Computed values

RPBE run on Re substituting for Mo at the Σ3 (111)[1-10] symmetric tilt grain boundary in bcc Mo, coverage of 1 Re per 0.17 nm² of grain boundary, strained in tension perpendicular to the boundary at 0 K without Poisson contraction, 30-site bicrystal supercell with a smallest lateral dimension of 4.5 Å and boundaries separated by 14 Å (remark: not checked against measurements; usually a few % past an instability) finished: ideal tensile strength (the highest normal stress) = 33.2 GPa
HSE06 ΔSCF on r²SCAN+rVV10 geometries run on amorphous SiO2 with 4.1 OH per nm², C atom (in a molecule with no bond to the surface; bonded to 3 H and N; one of 4 alike) of intact adsorbed Zr(NEtMe)4, coverage 0.69 per nm² (remark: its lab check passed, but had no case like this; one small patch, and a learned potential made the glass; the surface is metastable, as it has a lower form; at best metastable, as a reacted form is lower) finished: core-level C 1s binding energy (from the vacuum level of the adsorbate-free surface, calibrated to one measured line) = 291.06 eV
r²SCAN+rVV10//rev-vdW-DF2 run on HfNBr2* → HfBr2* + N* on the Hf/N-terminated HfN(100) surface (remark: the same calculation in rev-vdW-DF2 missed its lab check; the program warned about an electronic state) finished: activation barrier from the adsorbed reactant = 3.10 eV
LDA run on magnesium- and tin-codoped wurtzite GaN, with 25% and 25% of cation sites occupied, respectively, 0 GPa, Ga24Mg12Sn12N48 quasirandom supercell, single configuration (remark: the same calculation in r2SCAN+rVV10 missed its lab check; the gap is narrow, which makes responses unsure) finished: optical permittivity perpendicular to c = 6.41, optical permittivity along c = 6.73
r²SCAN run on SiGe (F-43m) with Bi on 3.12% of the Si sites (7.3×10²⁰ cm⁻³), ordered alloy, periodic array of neutral dopants, at the undoped r2SCAN lattice, no spin-orbit coupling (remark: not checked against measurements) finished: Fermi level above the conduction band edge (undoped host with as many electrons in rigid bands) = 0.234 eV, density of states at the Fermi level (undoped host with as many electrons in rigid bands) = 4.9e+21 per eV per cm³
HSE06 run on an O dangling bond (backed by one Si) with added H near the interface of SiO2 on Si(001) (model 4), 3.1 Å into the amorphous SiO2 from interface 2 (remark: one site in one model; a lower structure may be missing; this method missed its lab check) finished: binding energy (positive if bound) relative to a free H atom (Fermi level at the VBM of Si) = 4.55 eV, binding energy (positive if bound) relative to a free H atom (Fermi level at mid-gap of Si) = 3.98 eV, binding energy (positive if bound) relative to a free H atom (Fermi level at the CBM of Si) = 3.42 eV
HISS run on beta-Si3N4, yttrium-on-silicon substitution (Y_Si), spin state with total moment 2 μB for defect charge +1 and 1 μB for defect charge 0 (remark: it has rearranged away from the named sites; this method missed its lab check) finished: transition level above valence band (+1/0) = 0.71 eV, transition level below conduction band (+1/0) = 5.91 eV
PBE0-D3(BJ) run on gas-phase reaction CuCp(PMe3) → CuCp + PMe3 (remark: this method missed its lab check) finished: bond dissociation enthalpy at 298 K = 221.7 kJ/mol, reaction entropy at 298 K and 1 bar = 166 J/(mol K)